{"formula": "Sr2MgMoO6", "sg": "I4/m", "case": "element: Sr", "xc": "r2SCAN+U, harmonic", "minimum Γ-point optical phonon frequency using r2SCAN with a Hubbard U correction (imaginary modes negative) [cm^-1]": 32, "highest Γ-point phonon frequency without LO-TO splitting (r2SCAN+U) [cm^-1]": 824, "r2SCAN+U frequency of the lowest cell-doubling zone-boundary phonon (imaginary modes listed as negative) [cm^-1]": 35, "frequency of the most unstable phonon mode from r²SCAN+U (negative, or 0 if all modes are stable) [cm^-1]": 0, "maximum phonon frequency (r2SCAN+U) [cm^-1]": 824, "average vibrational frequency from r2SCAN with a Hubbard U correction [cm^-1]": 334}
{"formula": "Ca9FeO10 (calcium iron oxide)", "sg": "#12", "case": "element: Fe", "xc": "harmonic phonons (r2SCAN+U, with PBEsol+U's Born charges)", "minimum Γ-point optical phonon frequency using r2SCAN with a Hubbard U correction (imaginary modes negative) [cm^-1]": 116, "highest Γ-point phonon frequency without LO-TO splitting (r2SCAN+U) [cm^-1]": 508, "r2SCAN+U frequency of the lowest cell-doubling zone-boundary phonon (imaginary modes listed as negative) [cm^-1]": 82, "frequency of the most unstable phonon mode from r²SCAN+U (negative, or 0 if all modes are stable) [cm^-1]": 0, "maximum phonon frequency (r2SCAN+U) [cm^-1]": 566, "average vibrational frequency from r2SCAN with a Hubbard U correction [cm^-1]": 293}
{"formula": "Mg3WO6 (magnesium tungsten oxide)", "sg": "#7", "xc": "r2SCAN+U, harmonic", "minimum Γ-point optical phonon frequency using r2SCAN with a Hubbard U correction (imaginary modes negative) [cm^-1]": 89, "highest Γ-point phonon frequency without LO-TO splitting (r2SCAN+U) [cm^-1]": 825, "r2SCAN+U frequency of the lowest cell-doubling zone-boundary phonon (imaginary modes listed as negative) [cm^-1]": 74, "frequency of the most unstable phonon mode from r²SCAN+U (negative, or 0 if all modes are stable) [cm^-1]": 0, "maximum phonon frequency (r2SCAN+U) [cm^-1]": 838, "average vibrational frequency from r2SCAN with a Hubbard U correction [cm^-1]": 388}
{"formula": "Mg4NiO5 (magnesium nickel oxide)", "sg": "#166", "xc": "harmonic phonons (r2SCAN+U, with PBEsol+U's Born charges)", "minimum Γ-point optical phonon frequency using r2SCAN with a Hubbard U correction (imaginary modes negative) [cm^-1]": 70, "highest Γ-point phonon frequency without LO-TO splitting (r2SCAN+U) [cm^-1]": 711, "r2SCAN+U frequency of the lowest cell-doubling zone-boundary phonon (imaginary modes listed as negative) [cm^-1]": 35, "frequency of the most unstable phonon mode from r²SCAN+U (negative, or 0 if all modes are stable) [cm^-1]": 0, "maximum phonon frequency (r2SCAN+U) [cm^-1]": 717, "average vibrational frequency from r2SCAN with a Hubbard U correction [cm^-1]": 386}